Calculated properties

We ran r2SCAN+rVV10 on rescaled PBEsol geometries on (0001) cleavage through a layer of substitutional V on Co sites in Co [P6₃/mmc] (V areal density 4.78 nm⁻², i.e. 1 per 4 in-plane primitive cells, uncharged cell, interlayer spacing 1.98 Å at the cut) (remark: not checked against measurements) and found that its relaxed work of separation W_sep (both surfaces combined) is 5.09 J/m2.